Task: estimate the r²SCAN+rVV10 result for t-Hf0.25Zr0.75O2:Ba (P42/nmc) with 6.25% Ba on the cation sublattice and 3.12% charge-compensating V_O on the O sublattice (fully relaxed, single Zr23Hf7Ba2O62 SQS) (remark: the tetragonal cell is distorted, and is tetragonal only on average).
Answer: mean net Bader charge of Ba 1.54 e